First-principles data

We ran DD-PBE0 on HSE06 geometries on N_O–F_i in α-quartz SiO2 (charge +1, spin 1/2, about C1 symmetry) and found that its combined contribution of all fluorine atoms to the net spin magnetisation is 0.13 electrons, its combined contribution of all nitrogen atoms to the net spin magnetisation is 0.82 electrons, its combined contribution of all oxygen atoms to the net spin magnetisation is 0.06 electrons and its combined contribution of all silicon atoms to the net spin magnetisation is -0.01 electrons. We ran PBE0-D3(BJ)/SMD//B3LYP-D4 with no outer waters on the aqueous equilibrium [Ca(H2O)9]²⁺ + H2PO4⁻ ⇌ [Ca(H2PO4)(H2O)7]⁺ + 2 H2O (ligand, in any protonation state: phosphate) (remark: the same calculation in ωB97M-V/SMD missed its lab check; the method's mean absolute error on like measurements is 8.8 log units) and found that its binding constant expressed as log10 K at 25 °C is 6.8. When CoCp adsorbed on Si-terminated CoSi2(111) precovered with 2.0 Co(Cp) per nm² (1.49 nm² cell) is calculated with optB88-vdW//rev-vdW-DF2 (remark: the same calculation in rev-vdW-DF2 missed its lab check on clean surfaces), the formation energy E_f with respect to solid cobalt and gaseous CH4 and H2 is 4.55 eV. When Mn at the Σ27 (115)[1-10] symmetric tilt grain boundary in fcc Cu (1.0 solute atoms per nm²) is calculated with RPBE (remark: the same calculation in r2SCAN missed its lab check; may depend on the cell's size), the segregation energy at the most favorable segregation site, referenced to the lowest-energy bulk Cu site (negative means segregation is favorable) is -0.19 eV. When atomic Mo adsorbed on Mo(110) precovered with 10.7 O per nm² (1.12 nm² cell) is calculated with r2SCAN+rVV10//rev-vdW-DF2 (remark: the same calculation in rev-vdW-DF2 missed its lab check on clean surfaces; the layer has a lower arrangement that the search missed), the formation energy with solid elemental Mo as reference is 1.89 eV and the shift in adsorption energy vs. the clean surface (positive if weaker) is 0.71 eV. We ran r2SCAN+rVV10 on initially bare anatase TiO2(101), after replacing 1.7 O per nm² by 2 Br each (1.16 nm² cell) and found that its mean QTAIM (Bader) atomic charge in the starting surface, surface Ti subsequently bonded to 1 added Br is 2.31 e, its q_Ti from Bader analysis, averaged over surface Ti with 1 bonded added Br, after modification is 2.27 e, its d_bb(Ti–O), mean over intact back bonds, before modification, surface Ti bonded to 1 added Br is 1.950 angstrom and its mean interatomic distance along intact Ti–O back bonds in the modified surface, for surface Ti binding 1 added Br is 1.940 angstrom. We ran ωB97M-V//ωB97X-D3(BJ) on the gas-phase dissociation WF5(OEt)⁺ → WF5⁺ + OEt (remark: not checked against measurements; a structure keeps a stray imaginary mode; the ion is at best metastable) and found that its dissociation energy at 0 K is 2.11 eV. When electron-impact ion-pair formation from gas-phase CH2FCHF2 giving rearranged CHF2CH2⁺ and F⁻ (parent molecule: 1,1,2-trifluoroethane) is calculated with r2SCAN-D4//ωB97X-D3(BJ) (remark: not checked against measurements), the 0 K thermochemical limit for the reaction is 8.86 eV. We ran r2SCAN with semicore states on the 96 O atoms in amorphous In-Ga-Zn oxide (In:Ga:Zn = 1:3:2) (defect-free, quenched sample 3) (remark: such values missed their lab check; a learned potential made the glass) and found that its average magnitude of the ¹⁷O quadrupole coupling constant C_Q over all O atoms is 3.91 MHz, its ⟨abs(C_Q)⟩ of ¹⁷O over the 58 sites with 3 metal–O bonds each is 4.74 MHz and its ⟨abs(C_Q)⟩ of ¹⁷O over the 36 sites with 4 metal–O bonds each is 2.61 MHz. When an isolated pair of neutral Li and Be atoms (lowest electronic state found, head-on collision, by centre-of-mass energy) is calculated with scalar-relativistic LDA (remark: not checked against measurements), the distance of closest approach r_0 at E = 1000 eV is 0.1049 angstrom. We ran r2SCAN with spin–orbit coupling + Boltzmann transport with a constant relaxation time on ε-Au3In (r2SCAN structure, axes a < c < b) (remark: the same calculation in r2SCAN missed its lab check on Hall coefficients for a constant mean free path; the mean Hall coefficient's sign depends on the scattering that is assumed) and found that its ordinary low-field Hall coefficient R_H for B ∥ a at 295 K (negative for electrons) is 0.129 ×10⁻¹⁰ m³/C, its ordinary R_H (B ∥ b, B → 0, 295 K) is 0.032 ×10⁻¹⁰ m³/C, its R_H (ordinary, B → 0, B ∥ c, T = 295 K, negative if electron-like) is 0.336 ×10⁻¹⁰ m³/C and its low-field ordinary Hall constant at 295 K, averaged over field directions (positive if hole-like) is 0.165 ×10⁻¹⁰ m³/C. We ran r2SCAN+rVV10 on the etch step CF4(g) → CF3 (on 1 O) + F (on 2 Zn) (CF4 breaking its C-F bond) on bare wurtzite ZnO(10-10) (1.34 nm² cell) and found that its highest occupied level of the slab relative to the vacuum level before reaction is -5.91 eV, its LUMO level of the slab before the etch step (E_vac = 0) is -4.68 eV and its change in the slab's outward dipole per simulation cell on going from the unreacted surface to the saddle point is -0.10 e Å. When the aqueous reaction Si(NH2)(OSiH3)3 + H3PO4 → Si(NH2)(OSiH3)2(OP(O)(OH)2) + SiH3(OH) (undissociated molecules at 1 mol/L in pure water, no explicit solvent) is calculated with PBE0-D3(BJ)/SMD//B3LYP-D4 (remark: checked against only a few measurements), the free-energy change ΔG from reactants to products at 25 °C is -4.2 kJ mol⁻¹. We ran ωB97X-D3(BJ) on gaseous SnMe3(OCH2CF3)⁻ (doublet, anion of: trimethyl(2,2,2-trifluoroethoxo)tin) (remark: the ion is at best metastable) and found that its largest ∠C–Sn–O is 167 degrees. We ran r²SCAN on N on O's site next to a vacancy of O in monoclinic HfO2 (space group P21/c) (charge +3, at a 3-fold site of O, C1 symmetry, atom: the defect's N, with 1 O and 3 Hf as neighbours) and found that its maximum eigenvalue of the atom's 3×3 on-site Hessian block (all other atoms frozen) is 22.5 eV/Å², its second-largest eigenvalue of the single-atom Hessian (all other atoms frozen) is 18.0 eV/Å² and its on-site force constant along the softest direction (all other atoms fixed) is 7.21 eV/Å². We ran rev-vdW-DF2 on the elementary step SiH2F* → SiHF* + H* on the Si-terminated (011) surface of PtSi (axes b < a < c) (remark: not checked against measurements) and found that its reaction energy with each species adsorbed separately is -0.37 eV. When HCl adsorbed on Co/Si-terminated CoSi(100) is calculated with r2SCAN+rVV10//rev-vdW-DF2 (remark: the same calculation in rev-vdW-DF2 missed its lab check on binding energies; the slab's lower magnetic state isn't used), the G_ads (harmonic), 10 Pa, 200 °C is 0.45 eV, the G_ads (harmonic), 10 Pa, 300 °C is 0.65 eV and the G_ads (harmonic), 10 Pa, 400 °C is 0.85 eV. When atomic site-swapping disorder in AuAl (space group P21/m) (long-range order parameter 0.00, where 1 is ordered and 0 random, atoms at rest, averaged over directions) is calculated with r2SCAN + Kubo-Greenwood on PBEsol geometries (remark: not checked against measurements; the perfect host distorts too; the lattice partly rebuilt itself on relaxing; a cell changed shape, which a film might not allow; not fully relaxed), the residual resistivity ρ_0 is 94.6 micro-ohm cm. We ran optB86b-vdW on a 4-layer stack of InSe in AbbA CaaC AbbA BaaB stacking (sites lettered from the bottom, anions in capitals) (remark: not checked against measurements) and found that its lattice const. (fixed to the 1L value) is 4.022 angstrom, its layer-layer binding energy per vdW interface is 18.72 meV Å⁻², its dipole potential step (upper vacuum relative to lower vacuum) is -1.0 mV and its vertical electric polarisation P_2D (upwards taken as positive) is -0.009 pC/m. We ran HSE06 on Al_Ga+H near the a-SiO2/a-InGaZnO4 interface (model 2) (2.3 Å into the amorphous InGaZnO4 from interface 1) (remark: one site in one model) and found that its integrated spin density in charge state +1 is 0.00 μ_B. When the homogeneous gas reaction in which TaF5 and SiCl4 swap ligands to yield TaClF4 and SiCl3F is calculated with CCSD(T)//ωB97X-D3(BJ) (remark: not checked against measurements), the heat of reaction ΔH at 298 K is -23.8 kJ mol⁻¹. When the gas-phase dissociative ionization e⁻ + SiH3(NEtMe) → SiH2(NEtMe) + H⁺ + 2 e⁻ is calculated with r2SCAN-D4//ωB97X-D3(BJ) (remark: not checked against measurements), the 0 K thermochemical limit for the reaction is 17.17 eV. We ran r2SCAN+rVV10 on a Si atom (in SiH3; bonded to 3 H, and to O of the surface) of reacted SiH3Cl (split into SiH3 (on O) and Cl (on Al)) on pristine (0001) facet of α-phase Al2O3 (coverage 0.73 per nm²) (remark: other products may be lower) and found that its minimum bond distance r_min(Si–H) is 1.47 angstrom, its largest bonded Si–H distance is 1.50 angstrom, its silicon–oxygen bond distance to the surface is 1.69 angstrom and its perpendicular height above the outermost heavy atom of the adsorbate-free substrate is 1.7 angstrom. When Al(C2H5)2F* → Al(C2H5)F* + C2H5* on Al/Rh-terminated RhAl(110) is calculated with harmonic transition-state theory on RPBE//rev-vdW-DF2, the log10 of the forward rate constant in s⁻¹ at 200 °C is 12.2, the log10 of the forward rate constant in s⁻¹ at 300 °C is 12.4, the log10 of the forward rate constant in s⁻¹ at 400 °C is 12.5, the 300 °C reverse rate constant per site at unit coverages, log10(k/s⁻¹) is 8.9 and the log10 of the reactive sticking coefficient at 300 °C is -1.6. We ran HSE06 on a Si atom (bonded to 4 O at 1.53 to 1.69 Å; 1.5 Å from the defect's centre; 8.0 Å into the amorphous SiO2 from the interface) at an O dangling bond (backed by one Si) (charge -1; 7.5 Å into the amorphous SiO2 from the interface) in a stack of SiO2 on Si(001) (model 4) (remark: one small model of the interface) and found that its ground-state intrinsic atomic orbital (IAO) charge on the silicon atom is 1.71 e. We ran ωB97M(2)//PBE0-D3(BJ) on the gas-phase reaction Ca(OH)2 → Ca(OH) + OH (remark: not checked against measurements) and found that its bond dissociation energy at 298 K (as an enthalpy) is 446.7 kJ mol⁻¹. When the gas-phase dissociation SiCl3(StBu) → SiCl2(StBu) + Cl is calculated with B2GP-PLYP-D3(BJ)//ωB97X-D3(BJ) (remark: not checked against measurements), the bond dissociation energy at 0 K is 4.54 eV. When a Zn atom (bonded to 4 O; 2.80 Å from the defect) at interstitial H (charge +1; as a hydroxyl; nearest metals Ga at 2.4 Å, Ga at 2.5 Å, Ga at 2.5 Å, Ga at 2.6 Å and Zn at 2.8 Å) in low-density non-crystalline InGaZnO4 (mass density 5.24 g/cm³) is calculated with HSE06 on r2SCAN geometries (remark: such values missed their lab check; a learned potential made the glass), the ⁶⁷Zn quadrupolar coupling constant C_Q is 49.3 MHz. We ran vdW-DF2 on adsorbed Cl2 on clean Pnma NiSi(010), with b the shortest cell edge (coverage 0.89 per nm², reacted: split into 2 × Cl (on Si), 1 Cl-Cl bond opened) (remark: not checked against measurements; the thin slab distorts; the surface is metastable, as it has a lower form) and found that its energy change on reactive adsorption of the gas-phase molecule (negative if exothermic) is -4.27 eV. We ran B2GP-PLYP-D3(BJ)//ωB97X-D3(BJ) on the polar dissociation of an isolated SiH3I molecule to SiH2I⁺ and H⁻ by electron impact (remark: not checked against measurements) and found that its 0 K thermochemical limit for the reaction is 10.78 eV. We ran scalar-relativistic r2SCAN on an isolated pair of neutral Ni and Tc atoms (lowest electronic state found) and found that its energy spacing of the two most stable electronic configurations identified at an interatomic distance of 0.3 Å is 0.54 eV, its energy spacing of the two most stable electronic configurations identified at an interatomic distance of 0.4 Å is 0.88 eV, its energy spacing of the two most stable electronic configurations identified at an interatomic distance of 0.45 Å is 0.61 eV, its energy spacing of the two most stable electronic configurations identified at an interatomic distance of 0.5 Å is 0.74 eV, its energy spacing of the two most stable electronic configurations identified at an interatomic distance of 0.6 Å is 0.32 eV and its energy spacing of the two most stable electronic configurations identified at an interatomic distance of 0.7 Å is 0.89 eV. We ran ωB97M-V/SMD//B3LYP-D4 on SiF3–CH3 + HF·H3O⁺ (aqueous Si–C cleavage, low-k OSG cluster model) (3 further explicit waters, etchant at 1 mol/L, its parts already together, associative path) (remark: this method missed its lab check) and found that its electronic energy of the entrance-channel complex relative to the separated-reactant asymptote is -16.2 kJ mol⁻¹, its TS1 electronic energy relative to the free reactants (Si-F bond forms) is -11.7 kJ mol⁻¹, its ΔE_elec of the intermediate (adduct) vs. separated reactants is -21.7 kJ mol⁻¹, its electronic energy of the second transition state relative to the separated reactants (Si-O forms, Si-C breaks and H transfer) is 90.8 kJ/mol and its relative electronic energy of the product complex (separated reactants set to zero) is -110.0 kJ mol⁻¹.